Computed values

| formula | symmetry | case | theory | surface energy γ [J m-2] |
|---|---|---|---|---|
| PdAg2 | C2/m | (100) surface, 4.2 Å film | MACE-MPA-0 (machine-learned potential) | 1.15 |
| Cu₃Ni(111) | Pm-3m, No. 221 | 4.1 Å thick film | PET-OMat-S (machine-learned potential) | 1.62 |
| AlIr(11-20) | R-3m, No. 166 | 7.0 Å thick film | LDA | 2.46 |
| NiCu(110) | P4/nmm, No. 129 | 7.0 Å thick film | MACE-MPA-0 (machine-learned potential) | 2.02 |